PBEsol on HSE06 geometries predicts that the F_O–Mg_Ti center in rutile (titanium dioxide) (charge 0, spin 1/2, about C1 symmetry, nucleus: Ti with 6 O at 1.85 to 2.11 Å, 2.11 Å from the atom with the most spin) (remark: this charge is never the stable one) has a ⁴⁷Ti isotropic hyperfine coupling constant of 2.00 MHz, an A_dip(⁴⁷Ti) (A∥ = A_iso + 2A_dip) of -0.17 MHz, an e²qQ/h of ⁴⁷Ti of -8.57 MHz and a ∫(ρ↑ − ρ↓) dV over the atom's Voronoi cell of -0.022 electrons.